First-principles data

CHGNet 0.3.0 (machine-learned potential) predicts that In6O12W (R-3, no. 148) (+2% uniaxial strain along [11-20]) has a total energy per atom referenced to zero strain of 1.487 meV per atom and a uniaxial normal stress (compression negative) of 1.928 GPa.

PET-OMat-S+D3(BJ) (machine-learned potential) gives Al2Ga3InN6 (Cm, no. 8) a bulk modulus of 173 GPa.